Zn₄AuPt₃ (P4/mmm), +1.5% uniaxial strain along [100], other dimensions held | GGA-PBEsol | DOS within ~0.2 eV of EF 0.245 states/eV per atom | E_strain 2.311 meV atom⁻¹ | tension-positive uniaxial stress 3.711 GPa
ErZrCo2 (Fm-3m), +3% biaxial strain in the (110) plane, other dimensions held | GGA-PBEsol (remark: doubtful) | DOS within ~0.2 eV of EF 1.873 states/eV per atom | average vF 1.307 10⁵ m/s | spin polarization near EF -64.55 % | E_strain 22.52 meV atom⁻¹
Pd₃Cr (I4/mmm), at 10 GPa | LAK | DOS within ~0.2 eV of EF 1.106 states/eV per atom | spin polarization near EF 65.31 % | maximum local spin moment 3.423 μ_B
ZrV2C2 (Immm) | GGA-PBEsol | DOS within ~0.2 eV of EF 0.367 states/eV per atom | shear modulus (VRH average) 144.4 GPa | Young's modulus (Voigt–Reuss–Hill average) 350.9 GPa | ν (Hill average) 0.215 | polycrystalline longitudinal elastic wave velocity vl 8.153 km/s | speed of sound (shear waves, polycrystal) 4.912 km/s
VTi₂S₂Se₄ (P3m1), on the lattice of Nb2VS2Se4 | LDA | DOS within ~0.2 eV of EF 0.491 states/eV per atom | spin polarization near EF -23.36 % | maximum local spin moment 0.401 μ_B
ZrTl6 (Fm-3m), on the lattice of ZrIn6 | WC (remark: doubtful) | DOS within ~0.2 eV of EF 0.446 states/eV per atom
Eu₂O₂S (P-3m1) | GGA-PBEsol | DOS within ~0.2 eV of EF 1.853 states/eV per atom | spin polarization near EF 100 % | maximum local spin moment 6.079 μ_B
Os₃Si (Fm-3m) | rVV10 | DOS within ~0.2 eV of EF 1.498 states/eV per atom | average vF 2.624 10⁵ m/s